Calculations on phosphorus substituting for sulfur (site 2 of 3) in Ge₂S₃Se in Cm, No. 8 (16.7% P-doped) with PBEsol+SOC yield a total spin magnetic moment of the cell of 0.999 μB, a largest on-site spin moment of 0.295 μB and a max. abs. orbital moment on a single atom of 0.004 μB.

Calculations on Al substituting for Te (site 3 of 5) in In7Te10 in R32 (1 in 20) with r²SCAN+rVV10 yield a total spin magnetic moment of the cell of 1 μB and a largest on-site spin moment of 0.303 μB.

Calculations on the neutral vacancy (site 1 of 4) in iodine in C2, No. 5 (24 atoms/cell) with DFT-r2SCAN yield a total spin magnetic moment of the cell of 1 μB and a largest on-site spin moment of 0.154 μB.

With GAM, we obtain for a neutral Ba-on-In antisite in Ba2OsInO6 in Fm-3m (40-atom cell) (remark: not the ground state) a total spin magnetic moment of the cell of 11 μB and a largest on-site spin moment of 1.978 μB.